According to DFT (r2SCAN), VW2N3 (space group Amm2) (+4.5% shear strain between [010] and [100]) has a calculated Eg of 0.0 eV.
According to SevenNet-l3i5+D3(BJ) (machine-learned potential), YCs2AsSe (space group P-6m2, hexagonal) has an elastic stiffness constant C11 of 39.07 GPa, an elastic stiffness constant C12 of 38.99 GPa, an elastic stiffness constant C13 of 4.81 GPa, an elastic stiffness constant C33 of 12.90 GPa and an elastic stiffness constant C44 of 2.26 GPa.
According to DFT (PBEsol), NiFe3Li4O8 (space group R-3m, rhombohedral) has a lattice parameter along the a axis of 5.639 angstrom, a c lattice constant of 14.07 angstrom, a calculated density of 4.910 g cm⁻³, a ⟨dNN⟩ of 1.962 angstrom, a shortest bond length from Ni to its first coordination sphere of 1.987 angstrom and a longest Ni–X distance (X = first-shell neighbor) of 1.987 angstrom.
According to SevenNet-0 (machine-learned potential), ordered Sn0.4Si0.6 (space group Cm, monoclinic) (biaxially strained by +1% in the (001) plane) has a strain energy per atom of 1.134 meV per atom and an average in-plane stress (tensile positive) of 0.697 GPa.
According to r2SCAN+rVV10, ordered W0.5Mo0.5S2 (space group P-6m2, hexagonal) (remark: doubtful) has an electron effective mass m* of 0.66 m_e.
At the PET-OMAD-S (machine-learned potential) level, an atomically thin sheet of PbCl2 (in the PbBr2 lattice) shows a wavenumber of the lowest-lying optical phonon at the Brillouin zone centre (negative if imaginary) of 76.91 cm-1.
At the DFT-LDA level, HfTaNbC3 (space group I4mm) shows a heat of formation of -0.8 eV/atom.
According to DFT (r2SCAN), ordered Ta0.4Nb0.6As (space group C2/m, monoclinic) (under 6 GPa pressure) has a D(E) averaged from about 0.2 eV below to about 0.2 eV above EF of 0.530 states/eV per atom.